Computed values

1. InGaZnO4 (R3m) with W on 25% of the Ga sites (3.1×10²¹ cm⁻³), crystal with Ga and Zn in separate layers, periodic array of neutral dopants, at the undoped r2SCAN lattice, site symmetry m, no spin-orbit coupling: HSE06 on r2SCAN geometries (remark: not checked against measurements; another form is close in energy, and other methods may prefer it; dopant states pin the Fermi level, so the carrier count is an estimate) energy shift of the top of the valence band on doping, with the cores of the host atoms lined up -0.071 eV, band-unfolding weight of the VBM state 92 %, W contribution to the valence band maximum 1.0 %, spin splitting at the top of the valence band (E_minority − E_majority) 0.074 eV, energy shift of the bottom of the conduction band on doping, with the cores of the host atoms lined up -0.244 eV, unfolded spectral weight of the conduction band minimum 61 %
2. the aqueous cleavage of the Si-H bond of Si(OSiH3)3-H (a cluster model of silicon's native oxide) by water (helped by F⁻), 3 further explicit waters, etchant at 1 mol/L, associative path: LC-ωPBE-D3(BJ)/SMD//B3LYP-D4 (remark: this method missed its lab check) Gibbs energy of activation at 25 °C taken as the largest increase from the reactants or any preceding minimum 98.7 kJ mol⁻¹, log10 of the reaction rate per bond in 1/s from the Eyring equation at 25 °C with 1 M etchant -4.5
3. alpha-quartz SiO2, C_O center, charge -1, spin 1/2, about C1 symmetry, nucleus: Si with 3 O at 1.65 to 1.66 Å and 1 C at 1.74 Å, 1.74 Å from the atom with the most spin: HSE06 (remark: the isotropic part lacks core polarization) Fermi-contact hyperfine coupling a for silicon-29 45.7 MHz, ²⁹Si anisotropic hyperfine parameter b (with A∥ = a + 2b) -3.80 MHz
4. AlMe2Cl adsorbed on β-Si3N4(10-10) with 4.5 NH2 and 4.5 NH per nm², molecularly adsorbed at 0.76 per nm²: r2SCAN+rVV10 (remark: not checked against measurements; counts from the monomer, though the vapour can be largely dimers) electronic adsorption energy ΔE_ads, exothermic negative -1.97 eV